DFT results

Within MS0, As1 Na3 Sb2 Sr3 (No. 189) is found to have a mean electron mass of 0.33 m_e. barium thioaluminate (No. 97) was studied in hybrid DFT (HSE06) (remark: doubtful), where its mean electron mass equals 0.58 m_e. A nanosheet of Cl1 H2 La1 (No. 166) (3-layer) was studied in r2SCAN+D3(BJ), where its mean electron mass equals 1.74 m_e. Within r2SCAN+D3(BJ)-ATM, Be1 Cd2 O3 (No. 36) is found to have a mean electron mass of 0.25 m_e. Ge1 Pb1 Se3 Sn2 Te1 (No. 38) was studied in DFT-LDA, where its mean electron mass equals 0.22 m_e. Within rVV10, BiAsSe3 (R3m) (remark: doubtful: the gap is so narrow that the bands may be inverted) is found to have a mean electron mass of 0.42 m_e. Br5 Ca4 P1 (No. 12) was studied in DFT-LDA, where its mean electron mass equals 0.56 m_e. Within DFT (PBEsol), Cd1 Cs2 Ge1 Te4 (No. 121) is found to have a mean electron mass of 0.37 m_e. Within LAK, Al1 B1 Sb2 (No. 122) is found to have a mean electron mass of 0.42 m_e. Within DFT (PBEsol), Al4 As1 Cd1 Sb3 Se1 (No. 6) is found to have a mean electron mass of 0.10 m_e. Ge3 Ni1 Pt2 Ti1 Zr2 (No. 44) was studied in r2SCAN+rVV10, where its mean electron mass equals 0.98 m_e. Within DFT (r2SCAN), P1 Sb1 Sn1 Zn1 (No. 9) is found to have a mean electron mass of 0.05 m_e.